{"formula": "CeCo₃P₂", "sg": "Pmm2", "xc": "DFT (r2SCAN)", "remark": "the magnetic order is undecided", "magnetization M [μB per atom]": 0.26}
{"formula": "CaNi₁₂B₆", "sg": "R3̄m", "xc": "DFT (PBE)", "magnetization M [μB per atom]": 0.00}
{"formula": "Tm3NiGe3", "sg": "C2/c", "xc": "DFT (PBE)", "remark": "4f moments left out", "magnetization M [μB per atom]": 0.00}
{"formula": "Tl5Pd2F13", "sg": "Cmmm", "xc": "DFT (r2SCAN)", "magnetization M [μB per atom]": 0.00}
{"formula": "Ba2TiWO6", "sg": "Fm-3m", "xc": "DFT (r2SCAN)", "magnetization M [μB per atom]": 0.04}
{"formula": "KBiS2", "sg": "R-3m", "xc": "HSE06+D3", "magnetization M [μB per atom]": 0.00}
{"formula": "LiMgRhPd", "sg": "F4̄3m", "xc": "DFT (PBE)", "magnetization M [μB per atom]": 0.00}
{"formula": "NaY₆CoI₁₂", "sg": "R3̄", "xc": "r2SCAN+U+rVV10", "magnetization M [μB per atom]": 0.00}
{"formula": "HfIr", "sg": "Pnma", "xc": "DFT (r2SCAN)", "magnetization M [μB per atom]": 0.00}
{"formula": "NiTeO₄", "sg": "P2₁/c", "xc": "r2SCAN+U", "magnetization M [μB per atom]": 0.00}
{"formula": "Ti₄ReOsPd₂", "sg": "P4/mmm", "xc": "DFT (PBE)", "magnetization M [μB per atom]": 0.00}
{"formula": "BaCu₂As₂", "sg": "I4/mmm", "xc": "DFT (PBEsol)", "magnetization M [μB per atom]": 0.00}